DFT results

Compound; Space group; Method; Fermi-level density of states [per eV per atom]
Mg₃Ag₃Ga₂; P-62m; r²SCAN; 0.23
Sr3Ir4In4; I-43m; r²SCAN; 0.62
MgV₄Ir₅; P4/mmm; r²SCAN; 0.68
chalcopyrite TlCuS₂; -; r²SCAN; 0.017
CaYZn₁₀; Pmmm; r²SCAN; 0.30
Ru5GaAl6; Immm; r²SCAN; 0.15
SrWMnP₂; I-4m2; r²SCAN; 0.54
Zr₂Pt₉Sn; P4/mmm; r²SCAN; 0.18
CaPt₂AlSn; P4/nmm; r²SCAN; 0.53
CePt2Zn; P63/mmc; r²SCAN; 1.19
YNiIr₂B; P4/mmm; r²SCAN; 0.15
Sc₆GeSe₃S₂; C2/m; r²SCAN; 0.45